First-principles data

Within LAK on r2SCAN geometries, Re-doped InGaZnO4 (R3m, 11.1% of Ga sites substituted, 1.4×10²¹ cm⁻³) (host crystal with unmixed Ga and Zn layers at its undoped r2SCAN lattice constants, regularly spaced neutral dopants on sites with mirror symmetry only, without spin-orbit effects) (remark: not checked against measurements; another form is close in energy, and other methods may prefer it) is found to have a conduction band velocity normalized to the undoped band's at the level one electron per dopant would reach (corrected for the dopant array's band folding) of 0.96, a Bloch spectral weight of the unfolded CB where E_F would lie if each dopant donated one electron of 94 %, a Re character of the conduction band at the Fermi level corresponding to one electron per dopant of 3.7 % and a projection of the pristine host conduction band onto the atom the dopant replaces, at the Fermi energy assuming one electron per dopant of 1.9 %.

An O atom (bonded to 1 In and 3 Zn; 3.66 Å from the defect) at interstitial H (charge -1; as a hydroxyl; nearest metals Zn at 2.4 Å, Zn at 2.9 Å, In at 2.9 Å, Zn at 2.9 Å and In at 3.0 Å) in amorphous indium zinc oxide with an atomic In:Zn ratio of 1:3 was studied in DFT (r2SCAN) (remark: not checked against measurements; a learned potential made the glass; it may ionize in a larger cell; metals trap two of the electrons, and in HSE06 such forms are almost never as stable as charge +1; includes a lasting rearrangement of the glass; without the cell's charged background, about 0.2 eV higher per unit of positive charge; with the core hole its sign may differ), where its ΔE_B(O 1s, initial state) with respect to the pristine-film O average equals 0.20 eV and its initial-state ΔBE(O 1s) vs. the same atom without the defect equals -0.26 eV.

O-site N near the a-Al2O3/a-InGaZn4O7 interface (2.3 Å from interface 1 in a-Al2O3, coordinated by 4 Al) was studied in hybrid DFT (HSE06) (remark: one site in one model), where its net spin moment, q = +5 equals 0.00 Bohr magnetons, its nearest-neighbor distance of the N atom, to O, charge state +5 equals 1.216 Å and its q_IAO(N), charge state +5 equals 0.40 e.

Within DD-r2SCAN, the La–N complex (La_Hf–N_O) in orthorhombic HfO2 (Pca21) (charge-state-specific ground-state geometry) (remark: not checked against measurements) is found to have an Ω_rel at q = 0 of 14.3 Å3, a slope of the defect formation energy versus biaxial strain in the (001) plane (tensile positive) for charge state 0 of -204 meV/% and a slope of defect formation energy vs. axial tensile strain, uniaxial stress in the [100] direction, q = 0 of -102 meV/%.

Within ωB97M-V/C-PCM//B3LYP-D4 with no outer waters and a literature proton hydration energy, the aqueous half-reaction [CeF2(H2O)7]²⁺ + e⁻ ⇌ [CeF2(H2O)6]⁺ + H2O (remark: the same calculation in ωB97M-V/SMD missed its lab check) is found to have an E⁰ vs. standard hydrogen electrode of 2.11 V.

Within r2SCAN ΔSCF on r2SCAN+rVV10 geometries, an N atom (bonded to 2 C and Si) of intact adsorbed SiMe2(NMe2)2 on fluorine-terminated (101) surface of α-cristobalite SiO2 with 4.9 F atoms/nm² (θ = 0.61 nm⁻²) (remark: not checked against measurements) is found to have a N 1s CLS (ref.: N bonded to 2 C and 1 Si in BDMADMS gas) of 1.22 eV, an initial-state N 1s CLS (ref.: N bonded to 2 C and Si in gas-phase BDMADMS) of 1.75 eV and a final-state contribution to the N 1s binding-energy shift relative to N bonded to 2 C and Si in gas-phase SiMe2(NMe2)2 of -0.53 eV.

the gas-phase dissociation Hf(NHMe)(NMe2)3⁻ → Hf(NMe2)3 + NHMe⁻ was studied in ωB97M-V//ωB97X-D3(BJ) (remark: not checked against measurements; the ion is at best metastable), where its ΔE_diss(0 K) equals 3.24 eV.

Within r2SCAN+rVV10, one NH3 molecule in amorphous SiOₓ with x = 1.5 (modelled as Si44O66) (at one cell's lowest site, centred 2.2 Å from the nearest atom of the undisturbed glass, closest contact N to Si 1.96 Å, at rest) (remark: the glass is a bond-switching model) is found to have a highest harmonic eigenfrequency of the guest with the glass immobilised of 3520 cm^-1, a harmonic wavenumber ν̃ of the 2nd highest guest mode in a rigid glass matrix of 3500 cm^-1, a 3rd highest harmonic frequency of the guest (host atoms fixed) of 3400 cm^-1, a 4th highest guest harmonic frequency in the frozen-host approximation of 1630 cm^-1, a 5th highest guest harmonic frequency in the frozen-host approximation of 1620 cm^-1 and a 6th highest guest harmonic frequency in the frozen-host approximation of 1340 cm^-1.